PBE+U predicts that monoclinic Dy-Gd-Au-Ga compound DyGd2Au2Ga9 (C2/m) has an E_form of -0.53 eV per atom.
GGA-PBEsol predicts that monoclinic hafnium titanium nitride (Hf2TiN3) (C2/m) (uniaxial strain ∥ [001]: -2%) has a maximum first-shell Ti–neighbour separation r_max of 2.280 Å and an avg. transverse strain εT of 0.534 %.
PBE+D3 gives trigonal indium gallium aluminum nitride (In2Ga3AlN6) (P3m1) (under biaxial strain of +1.6% in the (11-20) plane) a computed lowest direct bandgap of 0.310 eV.
SevenNet-l3i5 (machine-learned potential) predicts that HfCo5NiGe6 (Cmm2) (+0.75% uniaxial strain along [100]) has an average volume per atom of 13.3 Å^3/atom.